DFT-HSE06 run on wurtzite GaN, Co_Ga defect, charge -1, spin 3/2, about C3v symmetry, nucleus: Ga with 4 N at 1.91 to 1.96 Å, 3.18 Å from the atom with the most spin, mean of 6 alike (remark: the isotropic part lacks core polarization) finished: isotropic hyperfine parameter a(⁶⁹Ga) = 2.69 MHz, axial hyperfine coupling constant b of ⁶⁹Ga (with A∥ = a + 2b) = -0.47 MHz
PBEsol on HSE06 geometries run on Ga1 In1 O4 Zn1 (P2/m), V_In-H_i, Ga and Zn ordered in rows, charge -1, spin 1/2, on the In site with 6 O at a mean 2.19 Å, about Cs symmetry, nucleus: Ga with 5 O at 1.87 to 2.17 Å, 3.7 Å from the atom with the most spin, mean of 2 alike (remark: the isotropic part lacks core polarization) finished: isotropic hyperfine parameter a(⁶⁹Ga) = -8.53 MHz, axial hyperfine coupling constant b of ⁶⁹Ga (with A∥ = a + 2b) = 0.23 MHz